Q: What does r²SCAN give for monoclinic Hf8Co4SnSb3 [Cm]?
A: The formation energy is -0.4 eV per atom.

Q: What does r²SCAN+D3(BJ)-ATM give for monoclinic Nb2Ti3C5 [C2/m]?
A: The formation energy is -0.9 eV per atom.

Task: estimate the MS-B86bl result for orthorhombic CaAg2GeF8 [Cmmm] (remark: doubtful: it includes the strain energy of another functional's geometry).
Answer: formation energy -2.1 eV per atom

Q: What does GGA-PBEsol give for orthorhombic AgHg2InSe4 [Ama2]?
A: The formation energy is -0.3 eV per atom.

Task: estimate the GGA-PBEsol result for monoclinic Rh2In9 [P21/c].
Answer: formation energy -0.2 eV per atom

Q: What does r²SCAN give for Cs5AuAsP [R3m]?
A: The formation energy is -0.5 eV per atom.

Q: What does DFT-LDA give for Ta2Ti5WMo4 [I4/mmm] (remark: doubtful: it includes the strain energy of another functional's geometry)?
A: The formation energy is -0.1 eV per atom.

Task: estimate the PBEsol+D3(BJ) result for tetragonal Rb2HgO2 [I4/mmm] (remark: doubtful: it includes the strain energy of another functional's geometry).
Answer: formation energy -1.1 eV per atom